When VMoSn3Te10 (space group Cm) is calculated with MACE-MPA-0 (machine-learned potential) (remark: doubtful: the cell and its end members may not have kept one structure), the E_mix (ref. V2Sn3Te10 and Mo2Sn3Te10, both C2/m) is 0.236 meV/atom.